Computed values

Formula	Symmetry	System	Method	Remark	Result	expt.
zinc-blende InP	F-43m	-1.5% biaxial strain in the (110) plane	PBEsol	-	lowest Γ-point phonon frequency excluding acoustic modes (imaginary reported as negative) 301.0 cm^-1; average lattice thermal conductivity at room temperature 60.17 W/(m·K); κ_l,avg (300 K, no isotope scattering) 60.80 W/(m·K)	unstrained InP (zincblende, F-43m): thermal conductivity = 0.7 W/(cm K) (300 K)
NbCoRuSi2	I-4m2	-	PBEsol	-	lowest Γ-point phonon frequency excluding acoustic modes (imaginary reported as negative) 104.0 cm^-1	-
CaMg2NP	P4/mmm	-	PET-OMat-S+D3(BJ) (machine-learned potential)	-	lowest Γ-point phonon frequency excluding acoustic modes (imaginary reported as negative) -123.0 cm^-1	-
CsBaP	P4/nmm	-	PBEsol	-	lowest Γ-point phonon frequency excluding acoustic modes (imaginary reported as negative) 35.51 cm^-1	-
B11 TiCu	-	biaxially strained by +3% in the (110) plane	HSE06	-	lowest Γ-point phonon frequency excluding acoustic modes (imaginary reported as negative) 153.5 cm^-1	-
h-TiAl2	-	-	r2SCAN	-	lowest Γ-point phonon frequency excluding acoustic modes (imaginary reported as negative) 225.4 cm^-1	-
InGaAsP	P-4m2	-0.75% uniaxial deformation along [001]	r2SCAN	-	lowest Γ-point phonon frequency excluding acoustic modes (imaginary reported as negative) 52.32 cm^-1	-
antiperovskite Ca3SnO	Pm-3m	-	LDA	-	lowest Γ-point phonon frequency excluding acoustic modes (imaginary reported as negative) 126.1 cm^-1	-
Pt2CuAl	I4/mmm	-	PBEsol	-	lowest Γ-point phonon frequency excluding acoustic modes (imaginary reported as negative) 95.72 cm^-1	-
Zr5Cr	Cmmm	-	PBEsol	doubtful: it relaxed to a cell whose proportions differ from the given one's by over 8%	lowest Γ-point phonon frequency excluding acoustic modes (imaginary reported as negative) -127.9 cm^-1	-
TlInCd2F4Cl2	I4mm	under 1 GPa pressure	r2SCAN	-	lowest Γ-point phonon frequency excluding acoustic modes (imaginary reported as negative) 42.98 cm^-1	-
CuAg	P-3m1	-	PBEsol	-	lowest Γ-point phonon frequency excluding acoustic modes (imaginary reported as negative) 54.06 cm^-1; e-ph resistivity at room temperature (I ∥ ab) 3.152 micro-ohm cm; c-axis ρ_e-ph at room temperature 3.126 micro-ohm cm; λ_ep 0.203; mean free path of electrons at room temperature 26.03 nm	-
CuBSSe	Cc	-	r2SCAN	-	lowest Γ-point phonon frequency excluding acoustic modes (imaginary reported as negative) 89.62 cm^-1; average electronic part of the relative permittivity 8.358; isotropically averaged refractive index n(λ → ∞) 2.891	-
VWSi2C4	P3m1	-	PBEsol	-	lowest Γ-point phonon frequency excluding acoustic modes (imaginary reported as negative) 88.95 cm^-1	-
Mn3Co	P63/mmc	-	PBEsol	-	lowest Γ-point phonon frequency excluding acoustic modes (imaginary reported as negative) 108.4 cm^-1	-
TaNbMo6	P4/mmm	+1% biaxial strain in the (100) plane	PET-MAD-S 1.6 (machine-learned potential)	-	lowest Γ-point phonon frequency excluding acoustic modes (imaginary reported as negative) 108.0 cm^-1	-
AgCu5	P4/mmm	-1.5% uniaxial deformation along [110]	HSE06	-	lowest Γ-point phonon frequency excluding acoustic modes (imaginary reported as negative) 69.01 cm^-1	-
AlB2-type NbB2	P6/mmm	-0.8% biaxial strain in the (10-10) plane	PBEsol+SOC	-	lowest Γ-point phonon frequency excluding acoustic modes (imaginary reported as negative) 437.5 cm^-1	-
Mg3Cu2In	P4/mmm	-	SG4	-	lowest Γ-point phonon frequency excluding acoustic modes (imaginary reported as negative) 65.54 cm^-1	-
PbGe7	Pmm2	-	PBEsol	metallic, and in good metals electrons carry most of the heat; the lattice part leaves out scattering by electrons, so may be too high	lowest Γ-point phonon frequency excluding acoustic modes (imaginary reported as negative) 38.51 cm^-1; average lattice thermal conductivity at room temperature 10.98 W/(m·K); κ_l,avg (300 K, no isotope scattering) 11.46 W/(m·K)	-
LiLuRuH6	F-43m	-	PBEsol	-	lowest Γ-point phonon frequency excluding acoustic modes (imaginary reported as negative) 166.1 cm^-1; average electronic part of the relative permittivity 5.955; isotropically averaged refractive index n(λ → ∞) 2.440; Δn (n_e − n_o) 0.000	-
VRhCo4	F-43m	-	PBEsol	doubtful	lowest Γ-point phonon frequency excluding acoustic modes (imaginary reported as negative) 85.40 cm^-1	-
Y4P3Se	I4/mmm	-	PBEsol	-	lowest Γ-point phonon frequency excluding acoustic modes (imaginary reported as negative) 104.1 cm^-1; e-ph resistivity at room temperature (I ∥ ab) 15.24 micro-ohm cm; c-axis ρ_e-ph at room temperature 17.09 micro-ohm cm; λ_ep 0.185; mean free path of electrons at room temperature 16.31 nm	-
In2AlGaS4	I-42m	-	PBEsol	-	lowest Γ-point phonon frequency excluding acoustic modes (imaginary reported as negative) -56.07 cm^-1	-